{"formula": "hafnium zirconate", "sg": "#65", "case": "rhenium dopant on a hafnium site", "xc": "DD-RSH-CAM", "nearest-neighbour Re–O distance, charge state -3 [Å]": 2.06, "Δr(Re) from the lattice site, q = -3 [Å]": 0.27}